r²SCAN+U predicts that Ca2MoO4 (space group Pbca, orthorhombic) has a mean net atomic charge of Ca from Bader analysis of 1.58 e, a mean net atomic charge of Mo from Bader analysis of 2.31 e and a mean net atomic charge of O from Bader analysis of -1.37 e. r2SCAN meta-GGA gives ordered Ta0.7Nb0.3 (space group P2_1/m, monoclinic) a mean net atomic charge of Ta from Bader analysis of -0.05 e and a mean net atomic charge of Nb from Bader analysis of 0.11 e. r²SCAN+rVV10 gives (C2H10N2)(C4H2O4) (space group P-1, triclinic) a mean net atomic charge of C from Bader analysis of 0.67 e, a mean net atomic charge of H from Bader analysis of 0.29 e, a mean net atomic charge of O from Bader analysis of -1.27 e and a mean net atomic charge of N from Bader analysis of -1.20 e. r2SCAN meta-GGA predicts that Y3ReO7 (space group C222_1, orthorhombic) has a mean net atomic charge of Y from Bader analysis of 2.25 e, a mean net atomic charge of Re from Bader analysis of 2.59 e and a mean net atomic charge of O from Bader analysis of -1.33 e. r2SCAN meta-GGA predicts that MnPt9Al2 (space group P4/mmm, tetragonal) has a mean net atomic charge of Mn from Bader analysis of 1.12 e, a mean net atomic charge of Pt from Bader analysis of -0.61 e and a mean net atomic charge of Al from Bader analysis of 2.18 e. r²SCAN+rVV10 gives TlRe3S4Cl2 (space group P-1, triclinic) a mean net atomic charge of Tl from Bader analysis of 0.77 e, a mean net atomic charge of Re from Bader analysis of 1.02 e, a mean net atomic charge of S from Bader analysis of -0.67 e and a mean net atomic charge of Cl from Bader analysis of -0.59 e. r²SCAN+rVV10 gives NpOCl2 (space group Immm, orthorhombic) a mean net atomic charge of Np from Bader analysis of 2.44 e, a mean net atomic charge of O from Bader analysis of -1.11 e and a mean net atomic charge of Cl from Bader analysis of -0.67 e. r2SCAN meta-GGA gives NaH5P2O6 (space group Cc, monoclinic) a mean net atomic charge of Na from Bader analysis of 0.90 e, a mean net atomic charge of H from Bader analysis of 0.17 e, a mean net atomic charge of P from Bader analysis of 3.67 e and a mean net atomic charge of O from Bader analysis of -1.52 e. r²SCAN+rVV10 gives C11H4Cl2F3N5O3S4 (space group P-1, triclinic) a mean net atomic charge of F from Bader analysis of -0.68 e. r²SCAN+U predicts that Ti5O9 (space group P1, triclinic) has a mean net atomic charge of Ti from Bader analysis of 2.27 e and a mean net atomic charge of O from Bader analysis of -1.26 e. r2SCAN meta-GGA gives Y4PdSe2S (space group P2/m, monoclinic) a mean net atomic charge of Y from Bader analysis of 1.74 e, a mean net atomic charge of Pd from Bader analysis of -2.16 e, a mean net atomic charge of Se from Bader analysis of -1.56 e and a mean net atomic charge of S from Bader analysis of -1.68 e. r²SCAN+rVV10 gives Ba2AlSb2 (space group Ibam, orthorhombic) a mean net atomic charge of Ba from Bader analysis of 1.24 e, a mean net atomic charge of Al from Bader analysis of 1.13 e and a mean net atomic charge of Sb from Bader analysis of -1.80 e.